First-principles data

Co4GaSn3 [Pmmm] by AM05 -> net moment 0.3 μB/atom